Simulation summary

| Formula | Space group | Functional | Theoretical band-gap energy [eV] |
|---|---|---|---|
| ZnSiO3 | C2/m | LDA | 3.08 |